Computed values

Q: What does DD-r²SCANH give for the calcium bismuth tin oxide CaBi₂SnO₆ [#146]?
A: The computed E_gap is 4.69 eV.

Q: What does r²SCAN give for intermetallic Y₃Rh₂LiIn₃ [#189]?
A: The density is 7.151 g cm⁻³, the average nearest-neighbor distance is 2.840 angstrom, the unit cell dimension a is 7.649 angstrom, the lattice constant c is 3.776 angstrom and the mean bond length between the Li site and its 9 nearest neighbours is 2.878 angstrom.

Task: estimate the PET-OMAD-S (machine-learned potential) result for the lithium molybdenum sulfide Li₂MoS₄ [#227].
Answer: GH 17.92 GPa, E_VRH 46.90 GPa, elastic constant C11 70.94 GPa, elastic constant C12 25.68 GPa, elastic constant C44 15.33 GPa and Poisson's ratio from the Hill-averaged bulk and shear moduli 0.308

Q: What does vdW-DF-cx give for Ca₆SO₂I₆ [#162]?
A: The cell volume per atom is 27.7 A^3/atom.